Task: estimate the r2SCAN+rVV10 result for TlNdTe₄ (space group P4/nbm, no. 125) (face: (0 0 1)).
Answer: area fraction of {001} facets in the Wulff shape 42 %